DFT results

compound & symmetry & system & theory & remark & result \\
\hline
ordered Mg₂PtIn₀.₅Al₀.₅ & P-6m2, no. 187 & point defect Zn(In), 1/4 substitution & r2SCAN & - & cell length a 4.477 Å; cell parameter along the c axis 8.503 Å; average bond length at the dopant site (3 nearest neighbors) 2.506 Å; relative variation of the volume per atom -1.391 % \\
Ga₆Ir₄Y & I-42m, no. 121 & - & rev-vdW-DF2 & - & average DOS within approximately ±0.4 eV of the Fermi level 0.523 states/eV per atom \\
NiHfSc & - & (001)-oriented film, thickness t ≈ 8 Å (ordered-cell indices) & TASK & - & calculated VBM–CBM gap 0.0 eV \\
Cd2Hg4Zn6Te9Se3 & Fmm2 & - & MACE-MPA-0 (machine-learned potential) & - & v_t (polycrystal) 1.630 km s⁻¹; elastic-constant Debye temperature T_D 172.1 K \\
CuK₂O₂ & I4/mmm, no. 139 & - & PBEsol & - & V/N 19 Å^3/atom \\
Sn₂Pt₃ & Cmcm, no. 63 & neutral point defect Hᵢ, Pt-rich environment, 30 atoms per supercell & rMS-RPBEl & doubtful: it includes the strain energy of another functional's geometry & defect formation energy 0.8 eV \\
InAg₅Sr & - & (100)-oriented film, about 7 Å thick, with gold in place of the outermost silver & HSE06 & - & average DOS within approximately ±0.2 eV of the Fermi level 0.287 states/eV per atom \\
Ti₂Ag₃LiCs₄Te₈ & C2, no. 5 & - & r2SCAN & - & electron effective mass 0.92 m₀ \\
(110)-oriented AlMn surface & Pm-3m, no. 221 & 18.5 Å thin film & r2SCAN & - & average nearest-neighbor distance 2.614 Å; slab thickness d between the centres of the outermost atoms 17.61 Å; closest atom–atom distance 2.586 Å \\
Mg4AgGa5 & P4/mmm & (101) surface, 6.0 Å film & HSE06 & doubtful: it includes the strain energy of another functional's geometry & surface energy 0.7 J/m² \\
NiK₂Te₂ & C2/m, no. 12 & - & PBEsol & - & V/N 30 Å^3/atom \\
(110)-oriented Heusler GaMnCo₂ surface & - & 4.0 Å thin film & vdW-DF-cx & doubtful: it includes the strain energy of another functional's geometry & surface energy 2.7 J/m² \\
(100)-oriented NbCuK₂S₄ surface & Fddd, no. 70 & 4.1 Å thin film & PET-MAD-S 1.6 (machine-learned potential) & - & surface energy 1.1 J/m² \\
(100)-oriented CuY₂Te surface & Cmcm, no. 63 & 8.1 Å thin film & r2SCAN & - & average nearest-neighbor distance 2.888 Å; slab thickness d between the centres of the outermost atoms 7.135 Å; closest atom–atom distance 2.549 Å \\
Pd8AuIn2 & C2/m & - & vdW-DF-cx & - & calculated VBM–CBM gap 0.0 eV \\
Fe₅Cr₃Mn₃Si₅ & R3m, no. 160 & - & TM & doubtful & V/N 11 Å^3/atom \\
In₈N₃As₅ & I-4m2, no. 119 & neutral point defect V(N) (site 1 of 2), 32-atom supercell, referenced to the pure elements & AM05 & doubtful: it includes the strain energy of another functional's geometry & defect formation energy 0.6 eV \\
(001)-oriented Sn₂RuY surface & Cmcm, no. 63 & 11.0 Å thin film & PBEsol & - & surface energy 1.3 J/m² \\
ordered Hf₀.₅Ti₀.₅Si₀.₅Ge₀.₅O₄ & Imm2, no. 44 & - & DD-RSH-CAM & - & calculated VBM–CBM gap 4.8 eV \\
CoTeO3 & Pnma & (001) surface, 5.3 Å film & HISS & not the ground state & magnetization M 0.6 Bohr magnetons per atom \\
Ta3Re3S11Cl & P1 & middle pair & rMS-RPBEl & doubtful: it includes the strain energy of another functional's geometry & E(pair) − E(isolated defects) 0.848 eV \\
GaNiHf & P-62m, no. 189 & point defect Zn(Ga), 1/9 substitution & PET-OMat-S (machine-learned potential) & - & energy of substitution 0.5 eV \\
In₃Zn₂ & P4/mbm, no. 127 & - & PET-OMat-S (machine-learned potential) & - & V/N 23 Å^3/atom \\
ordered Sc₀.₆₂₅Al₀.₃₇₅N & P2/m, no. 10 & neutral point defect Al(Sc) (site 3 of 4), supercell of 32 atoms & r2SCAN & - & average nearest-neighbor outward relaxation at the defect site -0.087 Å; largest displacement magnitude among host-lattice atoms 0.149 Å \\
(110)-oriented Cu₂HfSc₃ surface & P4mm, no. 99 & 6.7 Å thin film & r2SCAN & doubtful & E_vac − E_F 3.3 eV \\
(100)-oriented Ir₂Ti₂Y surface & I4/mmm, no. 139 & 4.2 Å thin film & LDA & - & average DOS within approximately ±0.2 eV of the Fermi level 1.172 states/eV per atom \\
MgSnGe2O6 & R3 & sheet, 3 layers & r2SCAN+rVV10 & - & average nearest-neighbor distance 1.915 Å; z_max − z_min of the atomic positions 16.61 Å; average layer spacing d_avg 6.526 Å \\
(100)-oriented ThCr2Si2-type Co₂RbSe₂ surface & - & 7.6 Å thin film & HSE06 & - & calculated VBM–CBM gap 0.0 eV \\
YSc4In3N8 & P2/m & O substituting for N (next to 4 In and 2 Sc), 1 in 16 & HSE06 & doubtful: the run may have ended in a false, metastable or unconverged electronic or spin state & calculated largest spacing between adjacent energy levels near the Fermi level 2.007 eV; calculated E_LUMO − E_HOMO 0.000 eV \\
(110)-oriented Au₄PtY₅ surface & P4/mmm, no. 123 & 5.0 Å thin film & PET-OMat-S (machine-learned potential) & - & surface energy 0.8 J/m² \\
(001)-oriented anti-B-sesquioxide-type Mg₃N₂ surface & C2/m, no. 12 & 10.6 Å thin film & HSE06 & - & electron affinity 3.6 eV \\
Ag₂BaSiSe₂Te₂ & C2, no. 5 & neutral point defect Si(Te), 32-atom supercell, referenced to the pure elements & BEEF-vdW & doubtful: it includes the strain energy of another functional's geometry & defect formation energy 2.0 eV \\